Calculated properties

- (100) orthorhombic calcium metaplumbate surface, 8.9 Å thick film: r2SCAN computed band gap 1.02 eV
- W-Rh compound WRh₃ (P6₃/mmc), (10-11) surface plane, 15.9 Å thick film: r2SCAN+SOC work function 4.64 eV
- (010) monoclinic wolframite-type copper(II) tungstate surface (P2/c), 11.0 Å thick film: MACE-MPA-0 (machine-learned potential) (remark: not the ground state) surface energy 0.85 J/m2
- SrTaF₇ (strontium tantalum fluoride) (P2₁/m), (010) surface plane, 10.8 Å thick film: r2SCAN computed smallest direct gap 5.918 eV
- Y8AsP3Te4 (R-3m), Sc substituting for Y (next to 1 As, 2 P and 3 Te), 1 in 16: PBEsol substitution energy 0.48 eV
- (110) CsPSSe₂ surface (Immm), 11.4 Å thick film: HISS ionization energy 5.87 eV
- TiMoSn (I4/mmm), (110) surface, 8.9 Å film: r2SCAN+D3(BJ) density of states within about 0.2 eV of the Fermi level 0.910 states/eV per atom
- Ti-Ta-Ru-Al compound TiTa₂Ru₄Al (R-3m), (11-20) surface plane, 10.9 Å thick film: PBEsol density of states within about 0.2 eV of the Fermi level 0.522 states/eV per atom
- ordered InP₀.₆₂₅As₀.₃₇₅ (P3m1), neutral indium monovacancy (V_In) (site 2 of 8), cell size N_atoms = 48: HSE06 (remark: doubtful: the moment doesn't fit the electron count, so bands are partly filled on this k-mesh) computed gap between filled and empty levels 0.000 eV, net spin moment of the cell 2 μB, largest spin moment on one atom 0.345 μB
- AgIn2Te3I (Cm), (010) surface, 11.1 Å film: MS-PBEl ionization energy 5.04 eV
- (110) HgGeSb₂ surface (I-42d), 4.5 Å thick film: GAM electron affinity 4.21 eV
- Sn3GeSe4 (P2/c), (110) surface, 10.5 Å film: HSE06 computed smallest direct gap 0.911 eV
- Ca₂Rh₄Sn₃Sb (calcium rhodium tin antimonide) (P-4m2): r2SCAN lattice constant a 4.486 Å, lattice constant c 10.61 Å
- (100) layered perovskite SRO214 surface (I4/mmm), 3.8 Å thick film: HSE06 computed band gap 0.00 eV
- RbTlClBr (P4/mmm), neutral native rubidium interstitial (Rbᵢ), 32-atom supercell, elemental reference states: vdW-DF (remark: doubtful: it includes the strain energy of another functional's geometry) defect formation energy 1.19 eV
- Cu3Sn (P63/mmc), Zr substituting for Sn, 1 in 6: SG4 density of states within about 0.4 eV of the Fermi level 0.326 states/eV per atom
- Cd₆HgS₄Se₃ (R3m), neutral native sulfur interstitial (Sᵢ), cell size N_atoms = 42: r2SCAN largest shift of a host atom 1.096 Å
- Co-Ni-Cu compound Co₃Ni₅Cu₂ (P3m1), substitutional aluminum impurity at the nickel site (Al_Ni) (site 5 of 5), 20% Al doping: r2SCAN (remark: doubtful) net spin moment of the cell 8.435 μB
- Ca4GaP (P4/mmm): BEEF-vdW density of states within about 0.4 eV of the Fermi level 0.471 states/eV per atom
- Cu₂InAlSe₄ (copper indium aluminum selenide) (I-42m), (100) surface plane, 5.7 Å thick film: PBEsol ionization energy 4.97 eV
- CuSn2As3 (Cc), (010) surface, 6.2 Å film: optPBE-vdW (remark: doubtful: it includes the strain energy of another functional's geometry) surface energy 0.66 J/m2
- HfTiSnS₆ (hafnium titanium tin sulfide) (Cm): TM mean electron mass 0.71 m_e
- Zr2NiAl8 (P4/mmm), neutral Zr-on-Al antisite (site 2 of 3), 44-atom cell: r2SCAN+rVV10 density of states within about 0.4 eV of the Fermi level 0.349 states/eV per atom
- Ti-V compound TiV₅ (Cmmm), (100) surface plane, 4.3 Å thick film: HSE06 (remark: doubtful: it includes the strain energy of another functional's geometry) surface energy 2.29 J/m2